DFT results

| Crystal | System | Theory | Remark | Result |
|---|---|---|---|---|
| free-standing (11-20) film of 7 cation layers cut from hexagonal (P-3m1) La2O3 | pristine surface, indexed using lattice parameters 3.9, 3.9 and 6.1 Å | r2SCAN+rVV10 | not checked against measurements | polar displacement of the cations relative to the anions in the film's middle (in-plane magnitude) 0.041 Å; polar displacement of the cations relative to the anions in the film's middle (out-of-plane magnitude) 0.000 Å |
| vacuum-separated Hf0.5Zr0.5O2 (101) slab containing 8 cation planes and constructed from the non-centrosymmetric orthorhombic structure (space group Pca2_1) | polarization along the c axis, alternating Hf/Zr layers, coverage of 3 H2O per 37 Å² on each surface | r2SCAN+rVV10 | not checked against measurements; it may have no barrier to the lower form; only metastable | polar displacement of the cations relative to the anions in the film's middle (toward the positive face) 0.064 Å |